{"formula": "BeSb2O6", "sg": "P42/mnm", "xc": "r2SCAN", "E_f [eV/atom]": -1.74}
{"formula": "KTcH2Br8", "sg": "P-1", "xc": "r²SCAN+rVV10", "E_f [eV/atom]": -0.61}
{"formula": "BiInSn₃", "sg": "Pnma", "xc": "r²SCAN+rVV10", "calculated band gap in the presence of spin-orbit coupling [eV]": 0.00}
{"formula": "Eu₂InNbO₆", "sg": "P2₁/c", "xc": "r2SCAN", "E_f [eV/atom]": -2.88}